First-principles data

[PBEsol (partly with r2SCAN force constants) + T-matrix and Boltzmann transport] bixbyite indium oxide, substitutional La on the In site (La(In)), C2-symmetric In site, charge +2, no free-carrier scattering, 1e20 defects/cm³ (remark: the same calculation in r2SCAN missed its lab check on dopants that give free carriers; the defect's scattering is probably a little low; rough, as an atom is too loosely held to be harmonic): lattice thermal conductivity at 200 K = 10.0 W/(m K), lattice thermal conductivity at 400 K = 5.97 W/(m K), lattice thermal conductivity at 600 K = 4.49 W/(m K)
[r2SCAN + T-matrix and Boltzmann transport] zinc selenide, substitutional P on the Zn site (P(Zn)), charge +1, no free-carrier scattering, 1e20 defects/cm³ (remark: this method missed its lab check on dopants that give free carriers; the defect's scattering is probably a little low): lattice thermal conductivity at 200 K = 10.9 W/(m K), lattice thermal conductivity at 400 K = 6.64 W/(m K), lattice thermal conductivity at 600 K = 4.70 W/(m K)
[HSE06 (partly with r2SCAN force constants) + T-matrix and Boltzmann transport] 4H-silicon carbide, Cr interstitial defect (Cr(i)), 4H polytype, charge +1, 1 unpaired electron, no free-carrier scattering, 1e20 defects/cm³, averaged over directions (remark: the same calculation in r2SCAN missed its lab check on dopants that give free carriers; the defect's scattering is probably a little low; leaves out scattering by the defect's spin or reorientation): lattice thermal conductivity at 200 K = 408 W/(m K), lattice thermal conductivity at 400 K = 175 W/(m K), lattice thermal conductivity at 600 K = 117 W/(m K)
[PBEsol (partly with r2SCAN force constants) + T-matrix and Boltzmann transport] zinc-blende GaAs (F-43m), Au on Ga's site, neutral, 2 unpaired electrons, 1e20 defects/cm³ (remark: the same calculation in r2SCAN missed its lab check; leaves out scattering by the defect's spin or reorientation; rough, as its electronic state depends on the k-points): lattice thermal conductivity at 200 K = 21.1 W/(m K), lattice thermal conductivity at 400 K = 12.6 W/(m K), lattice thermal conductivity at 600 K = 9.06 W/(m K)
[PBEsol (partly with r2SCAN force constants) + T-matrix and Boltzmann transport] indium nitride, substitutional La on the In site (La(In)), neutral, 1e20 defects/cm³, averaged over directions (remark: the same calculation in r2SCAN missed its lab check; the host's gap nearly or wholly closes in this functional): lattice thermal conductivity at 200 K = 90.6 W/(m K), lattice thermal conductivity at 400 K = 49.8 W/(m K), lattice thermal conductivity at 600 K = 33.5 W/(m K)